Simulation summary

compound  space group  theory  remark  formation energy referenced to the Pm-3m phases of YAl and ScAl [meV atom⁻¹]
cubic YSc<sub>3</sub>Al<sub>4</sub>  #229  DFT-LDA  doubtful: it includes the strain energy of another functional's geometry  30.78